- α-cristobalite SiO₂(101) with 4.9 Q³ silanols/nm², Si atom (in H5O3Si2; bonded to 3 H and Si) of the adsorbed product of the step O-SiH2(SiH3)* + O3 → O-SiH(SiH3)(OOOH)* (earlier: Si3H8 binds at O-H and loses SiH3 as SiH4), areal coverage of 0.61 per square nanometer: r²SCAN+rVV10 (remark: the product may have lower forms) shortest Si–H bond length 1.48 Å, maximum Si–H bond length 1.49 Å, silicon–silicon bond length 2.35 Å, height along the surface normal, measured from the adsorbate-free slab's topmost heavy atom 1.7 Å